Calculated properties

orthorhombic HLa2N5W2 [Amm2] by r2SCAN meta-GGA -> ΔE_f -1.12 eV/atom